(100)-oriented GeRb3Se3 surface in C2/c, #15 | r²SCAN+rVV10 | surface energy: 0.36 J/m²
(10-2)-oriented CuRbTe3Zr surface in P21/m, #11 | r²SCAN+rVV10 | surface energy: 0.39 J/m²
(102)-oriented Ba3Sn2 surface in P43212, #96 | r2SCAN meta-GGA | surface energy: 0.49 J/m²
(211)-oriented L21 GaMnNi2 surface | r2SCAN meta-GGA | surface energy: 1.94 J/m²
(10-12)-oriented AlTiZr surface in P63/mmc, #194 | r2SCAN meta-GGA | surface energy: 1.93 J/m²
(311)-oriented Ni5S8 surface in F-43m, #216, no spin | DFT (PBEsol) | surface energy: 0.60 J/m²
(001)-oriented PtScSr surface in P4/nmm, #129 | r²SCAN+rVV10 | surface energy: 0.43 J/m²
(211)-oriented CaCuPd surface in Imma, #74 | r2SCAN meta-GGA | surface energy: 1.06 J/m²
(20-1)-oriented AsBeGeP surface in Cc, #9 | r²SCAN+rVV10 | surface energy: 1.17 J/m²
(131)-oriented C7PSi4V20 surface in Cmm2, #35 | r2SCAN meta-GGA | surface energy: 2.97 J/m²
Ti4TaAl3 in I4/mcm, (111) surface | r2SCAN meta-GGA | surface energy: 2.04 J/m²
(102)-oriented AgAlMg surface in Amm2, #38 | r2SCAN meta-GGA | surface energy: 1.00 J/m²
(20-21)-oriented ScTe surface in P63/mmc, #194 | r²SCAN+rVV10 | surface energy: 0.81 J/m²
hexagonal YGaO3 in P63cm, (10-10) surface | r²SCAN+rVV10 | surface energy: 1.30 J/m²
(001)-oriented Ho2Se2Te surface in Fddd, #70 | r²SCAN+rVV10 | surface energy: 0.66 J/m²
(001)-oriented AsCa2NZn surface in P4/mmm, #123 | r²SCAN+rVV10 | surface energy: 1.16 J/m²